Calculations on TaCl<sub>5</sub> adsorbed on bare α-quartz SiO<sub>2</sub>(0001) with siloxane-bridge termination (adsorbed as the whole molecule, 0.70 per square nanometre) with HSE06-D3//r2SCAN+rVV10 (remark: not checked against measurements) yield an adsorption energy (negative if bound) of -0.62 eV. With HSE06-D3//r2SCAN+rVV10, we obtain for benzene adsorbed on bare Si(100), with buckled dimers (p(2×2)) (coverage 0.85 per nm², intact) (remark: the same calculation in r2SCAN+rVV10 missed its lab check) an adsorption energy (negative if bound) of -1.82 eV. Calculations on hexafluoroacetylacetone (enol) adsorbed on bare α-Al2O3(0001) (adsorbed as the whole molecule, 0.73 per square nanometre) with HSE06-D3//r2SCAN+rVV10 (remark: not checked against measurements; at best metastable, as a reacted form is lower in r2SCAN+rVV10; a bond of the surface opens) yield an adsorption energy (negative if bound) of -1.56 eV. Calculations on H<sub>2</sub>O<sub>2</sub> on an amorphous HfO<sub>2</sub> film surface with [OH] = 6.7 nm⁻² (adsorbed as the whole molecule, 0.84 per square nanometre) with rev-vdW-DF2//r2SCAN+rVV10 (remark: not checked against measurements; one small patch, and a learned potential made the glass) yield an adsorption energy (negative if bound) of -1.16 eV.